Calculated properties

Compound & Symmetry & System & Method & Remark & Ordinary Hall coefficient R$_0$ in the weak-field limit at 295 K (negative for electron-like carriers) [×10⁻¹⁰ m³/C] \\
\hline
CsHgBr3 & Pm-3m & r2SCAN structure & r2SCAN + Boltzmann transport with a constant relaxation time & this method missed its lab check on Hall coefficients for a constant mean free path; without dispersion, so weakly bound layers or chains may lie too far apart; the mean Hall coefficient's sign depends on the scattering that is assumed & -146 \\